Q: What does LAK on r2SCAN geometries give for a Ga atom (bonded to 5 O; to 4 O without the defect; 3.44 Å from the defect) at an O vacancy holding one H (charge +1; as H on metal; the missing O was bonded to 4 Zn; nearest metals Zn at 1.9 Å, Zn at 1.9 Å, Zn at 1.9 Å, Zn at 2.2 Å and Ga at 3.4 Å) in amorphous In-Ga-Zn oxide (In:Ga:Zn = 5:1:6) (remark: such values missed their lab check; a learned potential made the glass)?
A: The quadrupole interaction constant C_Q of the ⁷¹Ga nucleus is -13.5 MHz.

Q: What does PBEsol ΔSCF on HSE06 geometries give for an O atom (bonded to 2 Si at 1.62 to 1.66 Å with an angle of 136°; 5.9 Å from the defect's centre; 0.2 Å into the amorphous SiO2 from the interface) at interstitial H (charge -1; 0.3 Å into the Si from the interface) in a stack of SiO2 on Si(110) (remark: atoms' shifts narrowly missed their lab check; one small model of the interface)?
A: The O 1s core-level shift (CLS) referenced to the same atom in the defect-free cell is -0.18 eV, the initial-state O 1s binding energy shift relative to the same atom in the defect-free structure is -0.18 eV and the core-hole screening contribution to the O 1s shift with respect to the same atom in the absence of the defect is 0.00 eV.

Q: What does LDA give for tetragonal (P42/nmc) HfO2 with Gd on 12.5% of the cation sites and compensating vacancies on 3.12% of the O sites (clamped to the polar phase's (111) plane at +2% biaxial strain, in its own lowest orientation, one quasi-random Hf28Gd4O62 cell) (remark: the same calculation in r2SCAN+rVV10 missed its lab check; the tetragonal cell is distorted, and is tetragonal only on average)?
A: The relative energy with respect to the ferroelectric Pca2_1 film is -26.3 meV per formula unit.

Task: estimate the r2SCAN+rVV10 result for a surface Zr atom (bonded to 6 O, and to N of the adsorbate; 1.6 Å below the adsorbate-free surface's top heavy atom) beside intact adsorbed NF3 on hydroxylated (-111) surface of monoclinic ZrO₂ with 4.5 bridging OH groups per nm² (surface concentration Γ = 0.75 nm⁻²) (remark: at best metastable, as a reacted form is lower).
Answer: minimum Zr–O bond length 1.99 Å, maximum Zr–O bond length 2.32 Å and length of the Zr-N bond to the adsorbed species 2.69 Å

Task: estimate the HISS result for interstitial Ga near the a-Al₂O₃/a-InGaZn₄O₇ interface (1.0 Å deep in a-InGaZn₄O₇ from interface 1, 5 O bonded in charge state +3, 3 O + 1 Zn bonded in charge state +1) (remark: one site in one model; includes a wider rearrangement of the stack; the defect moves or rebonds away from this site; the same calculation in HSE06 missed its lab check).
Answer: effective U for charge state +2 -1.83 eV

Task: estimate the HSE06-D3(BJ)//r2SCAN+rVV10 result for the etch step (*Si)SiH3 → *SiH + SiH2(g) (SiH2 leaving; once the site has reacted with 2 H2) on (110)-oriented silicon in which every top surface atom carries one H atom (simulation cell of 1.25 nm²) (remark: its k-points omit Γ, so the gap may be too wide; may include the relief of strain in an etched pit).
Answer: calculated E_LUMO − E_HOMO of the reacted thin slab (surface states counted, any gas product removed) 2.55 eV, slab HOMO energy vs. vacuum after reaction, with any gas-phase product removed -5.59 eV and vacuum-referenced energy of the slab's lowest unoccupied state after reaction and desorption of any volatile product -3.03 eV

Task: estimate the ωB97M-V/C-PCM//B3LYP-D4 result for the aqueous oxidation of the Si-Si bond of SiH(SiH3)F-SiH3 (a cluster model of silicon) by peracetic acid with HF (3 further explicit waters, etchant at 1 mol/L, its parts already together, multistep oxidation) (remark: this method missed its lab check; the change with temperature is unreliable).
Answer: base-10 logarithm of the per-bond Eyring rate in s⁻¹ at 80 °C and a pre-associated etchant concentration of 1 mol L⁻¹ -2.3

Q: What does r²SCAN give for C on As's site next to Si on Ga's site in zinc-blende GaAs (F-43m) (charge 0) (remark: such values missed their lab check, which had only other elements; one k-point can split like atoms by about 0.3 eV)?
A: The initial-state E_B(defective) − E_B(pristine) for Ga 2p, averaged over 3 atoms 2.6 Å from the defect center is 0.14 eV and the initial-state E_B(defective) − E_B(pristine) for Ga 2p, averaged over 3 atoms 5.1 Å from the defect center is 0.19 eV.

Q: What does r²SCAN give for O bound to the B vacancy in NbB₂ (niobium diboride) (No. 191) (O coordinated by 1 B, vacancy formation energy included, O from H₂O releasing H₂, removed B referenced to elemental B) (remark: not checked against measurements; the real crystal is probably full of vacancies, unlike this ideal one)?
A: The energy of solution ΔE_sol (ZPE not included) is 3.33 eV and the E_sol (with ZPE) is 3.11 eV.

Q: What does rev-vdW-DF2 give for the elementary step Ti(CH₃)Cl₃* → Ti(CH₂)Cl₃* + H* on C54-phase TiSi₂(111) (Si termination) with H pre-adsorbed at 17.6 per nm² (in-plane cell area 1.36 nm²) (remark: this method missed its lab check on clean surfaces' barriers; the layer has a lower arrangement that the search missed; the surface itself rearranges; the layer rearranges into a higher form than its reference, and a lower one may exist; the search may have missed a lower arrangement of the layer; may include a further rebuilding of the surface; the clean surface was searched harder than the layer)?
A: The ΔΔE_TS (covered − clean, each vs. gas phase) is 0.87 eV.

Task: estimate the LC-ωPBE-D3(BJ)/SMD//B3LYP-D4 result for the aqueous cleavage of the Si-N bond of SiCl(OH)2-NHSiH3 (a cluster model of nitride with leftover Cl) by F⁻ (associative attack at 1 molar etchant, with 3 more water molecules included explicitly) (remark: this method missed its lab check; ωB97M-V's Si-N barriers are far below those from measured etch rates).
Answer: log10 of the reaction rate per bond in 1/s from the Eyring equation at 25 °C with 1 M etchant -0.3

Task: estimate the r2SCAN on r2SCAN+rVV10 geometries result for an unsupported ultrathin film of rutile-phase SnO₂ (P42/mnm) consisting of 4 cation planes parallel to (110) ((2×1) surface cell of 43 Å², 2 HF adsorbed per side) (remark: not checked against measurements; sensitive to the arrangement of H).
Answer: absolute vacuum-level difference between the two surfaces 0.00 eV